First-principles data

Task: estimate the r2SCAN result for an O atom (bonded to 1 In, 1 Ga and 1 Zn; 3.12 Å from the defect) at an O vacancy holding one H (charge +1; as H on metal; the missing O was bonded to 1 In, 1 Ga and 2 Zn; nearest metals Ga at 1.8 Å, Zn at 2.0 Å, In at 2.5 Å, Zn at 2.6 Å and Ga at 3.2 Å) in amorphous In-Ga-Zn-O (In:Ga:Zn = 1:1:4) (remark: not checked against measurements; a learned potential made the glass; without the cell's charged background, about 0.2 eV higher per unit of positive charge; with the core hole its sign may differ).
Answer: initial-state O 1s binding-energy shift (relative to its element's mean in the defect-free film) -0.27 eV and initial-state O 1s binding-energy shift (relative to the same atom without the defect) -0.02 eV

Q: What does HSE06+rVV10 on r²SCAN+rVV10 geometries give for single Ga adatom on a free-standing pristine 1T-SnS<sub>2</sub> monolayer (remark: the same calculation in r2SCAN+rVV10 missed its lab check; a lower state that displaces an atom of the sheet isn't counted)?
A: The binding energy (at its deepest site, against the free atom, positive if bound) is 2.21 eV.

Q: What does r2SCAN give for interstitial Ni (Ni<sub>i</sub>) diffusion in θ-alumina in C2/m, #12 (path: the lowest for long-range travel along one line, charge +2) (remark: not checked against measurements)?
A: The migration barrier is 0.59 eV.

Q: What does r2SCAN give for a pair made of P substituting for N and interstitial F in hexagonal gallium nitride (charge -1, Cs symmetry, local vibrational mode: the 5th highest of 9, mostly of atoms other than the defect's F, in a phonon gap) (remark: the structure may be metastable in r2SCAN)?
A: The share of the mode's kinetic energy (on a P 2.37 Å from the defect's F) is 0.70, the share of the mode's kinetic energy (on a nearby Ga, the higher in share of 2 such) is 0.17, the share of the mode's kinetic energy (on a Ga 2.12 Å from the defect's F) is 0.03 and the share of the mode's kinetic energy (on a nearby Ga, the lower in share of 2 such) is 0.03.

Q: What does r²SCAN+rVV10 give for the band of the in-plane vibration of H bonded to three Mo (mixed with the up-and-down vibration of H bonded to three Mo; the higher in wavenumber of 2 such; one mode per cell) at the reacting site after the step N2H4 → NHNH2* + H* (N2H4 dissociates at a bond to H) on pristine Mo(110) (cell area 1.1 nm²) (remark: not checked against measurements; the product may have lower forms)?
A: The infrared intensity (per cell, field normal to the surface) is 0.4 km/mol.

Q: What does PBE0-D3(BJ)/SMD//B3LYP-D4 give for the aqueous cleavage of the Si-Si bond of SiHF2-SiH3 (a cluster model of silicon) by OH⁻ with N(CH3)4⁺ (3 further explicit waters, etchant at 1 mol/L, its parts already together, associative path) (remark: this method missed its lab check; no saddle was found, so a constrained structure stands in for it)?
A: The Gibbs energy of the first transition state relative to the separated reactants (Si-O forms, 25 °C) is 28.7 kJ/mol.

Task: estimate the r2SCAN result for PdSi (palladium monosilicide) in Pnma, #62 (MnP-type phase, cell edges b < a < c, stretched along [001] with zero transverse and shear stresses).
Answer: true tensile stress (at 1% tensile strain) 1.34 GPa, true tensile stress (at 2.5% tensile strain) 3.22 GPa, true tensile stress (at 5% tensile strain) 5.53 GPa, true tensile stress (at 7.5% tensile strain) 8.22 GPa, true tensile stress (at 10% tensile strain) 10.2 GPa and true tensile stress (at 12.5% tensile strain) 11.5 GPa

Task: estimate the r2SCAN result for a pair made of a substitutional S dopant and interstitial O in diamond-cubic germanium in Fd-3m, #227 (at the measured lattice, charge +2, Cs symmetry, local vibrational mode: the highest of 3, an asymmetric Ge-O-Ge stretch).
Answer: share of the mode's kinetic energy (on the defect's O) 0.91, share of the mode's kinetic energy (on a Ge 1.75 Å from the defect's O) 0.06, share of the mode's kinetic energy (on a Ge 1.80 Å from the defect's O) 0.03 and angle of the motion from a ⟨111⟩ direction (for the defect's O) 5 degrees

Q: What does HSE06-D3(BJ)//r²SCAN+rVV10 with a CCSD(T) cluster correction give for the etch step (*O)2SiF2 + HF(g) + HF(g) → (*O)SiF3 + *OH + HF(g) (HF breaking the Si-O back bond, with a second HF as the proton's relay; once the site has reacted with 1 HF) on a-SiO<sub>2</sub> (4.1 F/nm²) (cleavage of the 1.60 Å bond of the Si initially coordinated by F at 1.56 and 1.57 Å and O at 1.60 and 1.60 Å, cell area 1.45 nm²) (remark: not checked against measurements; one patch of a glass that a learned potential made; one site of one small amorphous model; the surface is metastable, as it has a lower form)?
A: The co-adsorption energy of both molecules before reaction (negative if bound) is -0.69 eV, the reaction energy (from the separated reactants to the separated products) is -0.60 eV, the reaction energy (from the separated reactants to the adsorbed products, before desorption) is -0.94 eV and the desorption energy of the gaseous product is 0.34 eV.

Task: estimate the HSE06 result for a pair made of a N antisite on the O site and the O vacancy in sinoite (disilicon dinitride oxide) (ground-state configuration in each charge state) (remark: not checked against measurements).
Answer: relaxation volume (charge +1, Fermi level at the valence band top) 8.4 Å³, relaxation volume (charge +1, Fermi level at the conduction band bottom) 17.7 Å³, slope of the formation energy with tensile biaxial strain in the (001) plane (charge +1, Fermi level at the valence band top) -155 meV/% and slope of the formation energy with tensile strain under uniaxial stress along [100] (charge +1, Fermi level at the valence band top) -42 meV/%

Task: estimate the CCSD(T)//ωB97X-D3(BJ) result for the gas-phase dissociative electron attachment e⁻ + Te(OiPr)2 → Te(OiPr) + OiPr⁻ (remark: not checked against measurements).
Answer: thermochemical threshold energy at 0 K 0.76 eV

Task: estimate the HSE06 on r²SCAN+rVV10 geometries result for P42/nmc tetragonal ZrO<sub>2</sub> containing 6.25% barium and 6.25% molybdenum on the metal sites (cell and ions relaxed to zero stress, single Zr<sub>28</sub>Ba<sub>2</sub>Mo<sub>2</sub>O<sub>64</sub> SQS cell) (remark: not checked against measurements).
Answer: theoretical band gap (counting any defect levels) 3.56 eV

Q: What does PBEsol on rescaled r²SCAN geometries give for an added carbon atom in amorphous Ti<sub>42</sub>C<sub>17</sub>N<sub>41</sub> (one simulation cell, top saddle of the lowest-energy percolating diffusion path, with C at 1.36 Å and Ti at 2.00, 2.01, 2.22 Å, ZPE neglected) (remark: not checked against measurements; the glass itself settled at a saddle, which makes this unsure; a most stable site has a host atom moved to another place, and a lower one may have been missed; an unconverged hop may be higher; exchange with the host's own atoms wasn't searched, and may be easier; for H in metallic glasses such barriers are mostly above the measured ones; a learned potential made the glass)?
A: The activation energy of diffusion is 3.26 eV.

Task: estimate the r2SCAN result for an O atom (bonded to 3 In and 1 Ga; 2.67 Å from the defect) at an O vacancy holding two H (charge 0; as two H on metals; the missing O was bonded to 2 In and 1 Ga; nearest metals Ga at 2.0 Å, In at 2.0 Å, In at 2.2 Å, Ga at 3.2 Å and Ga at 3.4 Å) in amorphous In-Ga-Zn-O (In:Ga:Zn = 3:2:1) (remark: not checked against measurements; a learned potential made the glass; with the core hole its sign may differ).
Answer: initial-state O 1s binding-energy shift (relative to its element's mean in the defect-free film) -0.10 eV and initial-state O 1s binding-energy shift (relative to the same atom without the defect) 0.14 eV

Task: estimate the HSEsol result for Ca substituting for La in rhombohedral perovskite lanthanum aluminate (ground-state configuration in each charge state) (remark: rough, as the host's stress is far from linear; not checked against measurements).
Answer: pressure coefficient of the transition level's height above the valence band (+1/0) -2 meV/GPa and pressure coefficient of the transition level's depth below the conduction band (+1/0) -9 meV/GPa

Q: What does PBEsol on r²SCAN+rVV10 geometries give for an isolated slab with 6 metal-atom layers built from bulk P21/c Hf<sub>0.5</sub>Zr<sub>0.5</sub>O<sub>2</sub> in the (001) orientation (Hf and Zr in alternate planes, 2×1 cell, bare, doped with 2 N for O and 1 O vacancy per 53 Å² cell, dopants in the outermost cation layer at the face with the lower vacuum level before doping) (remark: not checked against measurements)?
A: The solution energy (taking up NH3 and giving off H2O) is 2.266 eV per N and the change on doping in the vacuum-level step (face with the higher vacuum level before doping minus face with the lower vacuum level before doping) is 0.55 eV.